{"compound": "Ni₃AlO₆", "space_group": "P3̄m1", "method": "r2SCAN, from the optical spectrum", "plasma energy of the free electrons [eV]": 0.75}
{"compound": "TaMo₂", "space_group": "I4/mmm", "method": "r2SCAN, from the optical spectrum", "plasma energy of the free electrons [eV]": 7.02}
{"compound": "La₆CoHg₂", "space_group": "Amm2", "method": "r2SCAN, from the optical spectrum", "plasma energy of the free electrons [eV]": 2.13}
{"compound": "Zr₄SiC₃", "space_group": "Cmcm", "method": "r2SCAN, from the optical spectrum", "plasma energy of the free electrons [eV]": 2.43}
{"compound": "hexagonal HfB₂", "method": "r2SCAN, from the optical spectrum", "plasma energy of the free electrons [eV]": 4.82}
{"compound": "YZr₂Sn", "space_group": "Fm3̄m", "method": "r2SCAN, from the optical spectrum", "plasma energy of the free electrons [eV]": 2.64}
{"compound": "Ta2NbMoTe8", "space_group": "Imm2", "method": "r2SCAN, from the optical spectrum", "plasma energy of the free electrons [eV]": 2.17}
{"compound": "Pd₅Ge", "space_group": "C2/m", "method": "r2SCAN+rVV10, from the optical spectrum", "plasma energy of the free electrons [eV]": 3.65}